Computed values

With PET-MAD-S 1.6 (machine-learned potential), we obtain for Hg2Be2Se3Te (No. 160) a Hill-averaged shear modulus G_H of 17.23 GPa, an aggregate Young's modulus Y (VRH) of 46.56 GPa, an elastic constant C11 of 69.33 GPa, an elastic constant C12 of 35.12 GPa, an elastic constant C13 of 38.53 GPa and an elastic constant C33 of 123.6 GPa.
With PBEsol+SOC, we obtain for Zn4KP2As (No. 123) a Hill-averaged shear modulus G_H of 17.88 GPa, an aggregate Young's modulus Y (VRH) of 46.65 GPa, an elastic constant C11 of 111.9 GPa, an elastic constant C12 of 12.93 GPa and an elastic constant C13 of 17.10 GPa.
With SevenNet-0 (machine-learned potential), we obtain for SnSrF6 (No. 225) a Hill-averaged shear modulus G_H of 19.39 GPa, an aggregate Young's modulus Y (VRH) of 51.72 GPa, an elastic constant C11 of 130.6 GPa, an elastic constant C12 of 12.32 GPa, an elastic constant C44 of 7.06 GPa and a ν_H of 0.333.
Calculations on GaAl2PO7 (No. 8) with PBEsol yield a Hill-averaged shear modulus G_H of 76.01 GPa, an aggregate Young's modulus Y (VRH) of 198.8 GPa, a highest Γ-point phonon frequency of the simulation cell of 1152 cm-1, an enthalpy of mixing ΔH_mix from the R3m end members Al3PO7 and Ga3PO7 of 1.975 meV atom⁻¹, a ν_H of 0.308 and an isotropic aggregate V_P of 8.450 km s⁻¹.
Calculations on ZnNiBaBr6 (No. 149) with WC yield a Hill-averaged shear modulus G_H of 11.03 GPa, an aggregate Young's modulus Y (VRH) of 29.68 GPa, an elastic constant C11 of 55.73 GPa, an elastic constant C12 of 29.07 GPa, an elastic constant C13 of 23.71 GPa and an elastic constant C33 of 34.88 GPa.
With PET-OMat-S (machine-learned potential), we obtain for CuLa2 (No. 164) a Hill-averaged shear modulus G_H of 7.73 GPa, an aggregate Young's modulus Y (VRH) of 21.47 GPa, an elastic constant C11 of 42.02 GPa, an elastic constant C12 of 23.06 GPa, an elastic constant C13 of 27.09 GPa and an elastic constant C33 of 56.80 GPa.
Calculations on AlGa5Sb4As2 (No. 156) with MACE-MPA-0 (machine-learned potential) yield a Hill-averaged shear modulus G_H of 15.91 GPa, an aggregate Young's modulus Y (VRH) of 42.42 GPa, an elastic constant C11 of 72.64 GPa, an elastic constant C12 of 28.71 GPa, an elastic constant C13 of 26.41 GPa and an elastic constant C33 of 72.88 GPa.
With MACE-MPA-0 (machine-learned potential), we obtain for NiCo2Pt6Mg3 (No. 12) a Hill-averaged shear modulus G_H of 74.37 GPa, an aggregate Young's modulus Y (VRH) of 194.2 GPa, a highest Γ-point phonon frequency of the simulation cell of 335.8 cm-1, an enthalpy of mixing ΔH_mix from the Cmmm end members MgPt2Ni and MgPt2Co of -1.557 meV atom⁻¹, a ν_H of 0.306 and an isotropic aggregate V_P of 4.434 km s⁻¹.
With PBEsol, we obtain for LuSbO4 (No. 13) a Hill-averaged shear modulus G_H of 58.08 GPa, an aggregate Young's modulus Y (VRH) of 146.7 GPa, a ν_H of 0.263, an isotropic aggregate V_P of 4.718 km s⁻¹ and an aggregate shear-wave velocity V_S of 2.677 km s⁻¹.
Calculations on Cs2Mg3Zr2S8 (P-1) with MACE-MPA-0+D3(BJ) (machine-learned potential) yield a Hill-averaged shear modulus G_H of 14.80 GPa, an aggregate Young's modulus Y (VRH) of 36.98 GPa, a ν_H of 0.250, an isotropic aggregate V_P of 3.712 km s⁻¹, an aggregate shear-wave velocity V_S of 2.144 km s⁻¹ and a Debye temperature derived from elastic moduli of 236.9 K.
Calculations on Na2HgSnCl6 (R3) with PET-MAD-S 1.6 (machine-learned potential) yield a Hill-averaged shear modulus G_H of 7.24 GPa, an aggregate Young's modulus Y (VRH) of 19.96 GPa, an elastic constant C11 of 37.34 GPa, an elastic constant C12 of 23.28 GPa, an elastic constant C13 of 22.24 GPa and an elastic constant C33 of 36.03 GPa.
Calculations on FeCu2I4 (No. 121) with MACE-MPA-0 (machine-learned potential) yield a Hill-averaged shear modulus G_H of 9.37 GPa, an aggregate Young's modulus Y (VRH) of 23.77 GPa, a highest Γ-point phonon frequency of the simulation cell of 187.1 cm-1, a ν_H of 0.268, an isotropic aggregate V_P of 2.433 km s⁻¹ and an aggregate shear-wave velocity V_S of 1.370 km s⁻¹.
Calculations on VTiCN (P4/nmm) with MACE-MPA-0 (machine-learned potential) yield a Hill-averaged shear modulus G_H of 152.1 GPa, an aggregate Young's modulus Y (VRH) of 367.0 GPa, an elastic constant C11 of 557.7 GPa, an elastic constant C12 of 243.4 GPa, an elastic constant C13 of 87.75 GPa and an elastic constant C33 of 211.6 GPa.
With PET-OMat-S (machine-learned potential), we obtain for AgPdZr4 (No. 123) a Hill-averaged shear modulus G_H of 38.60 GPa, an aggregate Young's modulus Y (VRH) of 103.0 GPa, an elastic constant C11 of 160.5 GPa, an elastic constant C12 of 63.38 GPa, an elastic constant C13 of 92.38 GPa and an elastic constant C33 of 119.8 GPa.
Calculations on Al2GaN2P (No. 4) with PET-OMAD-S (machine-learned potential) yield a Hill-averaged shear modulus G_H of 82.52 GPa, an aggregate Young's modulus Y (VRH) of 207.6 GPa, a ν_H of 0.258, an empirical Vickers hardness estimate of 12.46 GPa, an isotropic aggregate V_P of 8.157 km s⁻¹ and an aggregate shear-wave velocity V_S of 4.660 km s⁻¹.
With PET-OMAD-S (machine-learned potential), we obtain for Zn3AsCl3 (No. 6) a Hill-averaged shear modulus G_H of 12.48 GPa, an aggregate Young's modulus Y (VRH) of 32.54 GPa, a ν_H of 0.304, an isotropic aggregate V_P of 3.522 km s⁻¹, an aggregate shear-wave velocity V_S of 1.868 km s⁻¹ and a Debye temperature derived from elastic moduli of 212.5 K.
With PET-OMAD-S (machine-learned potential), we obtain for Ga7P2As5 (No. 160) a Hill-averaged shear modulus G_H of 38.47 GPa, an aggregate Young's modulus Y (VRH) of 96.96 GPa, an elastic constant C11 of 127.1 GPa, an elastic constant C12 of 41.60 GPa, an elastic constant C13 of 33.20 GPa and an elastic constant C33 of 136.0 GPa.
Calculations on Ni3CoMn2Sc2 (No. 69) with SevenNet-l3i5 (machine-learned potential) (remark: doubtful: it relaxed to a cell whose proportions differ from the given one's by over 8%) yield a Hill-averaged shear modulus G_H of 28.71 GPa, an aggregate Young's modulus Y (VRH) of 80.35 GPa, a ν_H of 0.399, an isotropic aggregate V_P of 5.078 km s⁻¹, an aggregate shear-wave velocity V_S of 2.079 km s⁻¹ and a Debye temperature derived from elastic moduli of 293.6 K.
With PBEsol, we obtain for Li3TaSSe3 (R3m) a Hill-averaged shear modulus G_H of 5.69 GPa, an aggregate Young's modulus Y (VRH) of 14.42 GPa, an elastic constant C11 of 17.19 GPa, an elastic constant C12 of 4.72 GPa and an elastic constant C13 of 8.59 GPa.
Calculations on Co6ZnGaSi4 (P6/mmm) with PET-OMat-S (machine-learned potential) yield a Hill-averaged shear modulus G_H of 103.2 GPa, an aggregate Young's modulus Y (VRH) of 256.1 GPa, an elastic constant C11 of 286.0 GPa, an elastic constant C12 of 89.52 GPa, an elastic constant C13 of 99.17 GPa and an elastic constant C33 of 338.7 GPa.
Calculations on PtIr3Ge2Si2 (Amm2) with SevenNet-0 (machine-learned potential) yield a Hill-averaged shear modulus G_H of 35.78 GPa, an aggregate Young's modulus Y (VRH) of 101.0 GPa, a ν_H of 0.411, an isotropic aggregate V_P of 4.176 km s⁻¹, an aggregate shear-wave velocity V_S of 1.621 km s⁻¹ and a Debye temperature derived from elastic moduli of 222.7 K.
Calculations on AlGa4CuTe8 (No. 111) with PET-OMat-S (machine-learned potential) yield a Hill-averaged shear modulus G_H of 17.82 GPa, an aggregate Young's modulus Y (VRH) of 44.39 GPa, an elastic constant C11 of 44.52 GPa, an elastic constant C12 of 22.98 GPa, an elastic constant C13 of 20.81 GPa and an elastic constant C33 of 43.30 GPa.
Calculations on ZrTa2W (P4/mmm) with PET-OMat-S (machine-learned potential) yield a Hill-averaged shear modulus G_H of 40.98 GPa, an aggregate Young's modulus Y (VRH) of 112.8 GPa, an elastic constant C11 of 248.8 GPa, an elastic constant C12 of 126.3 GPa, an elastic constant C13 of 106.8 GPa and an elastic constant C33 of 199.7 GPa.
Calculations on BiAgK2Rb3Sb (No. 160) with revPBE0 yield a Hill-averaged shear modulus G_H of 6.19 GPa, an aggregate Young's modulus Y (VRH) of 16.00 GPa, a highest Γ-point phonon frequency of the simulation cell of 163.4 cm-1, an enthalpy of mixing ΔH_mix from the R-3m end members Rb3K2AgSb2 and Rb3K2AgBi2 of 0.775 meV atom⁻¹, a ν_H of 0.293 and an isotropic aggregate V_P of 2.373 km s⁻¹.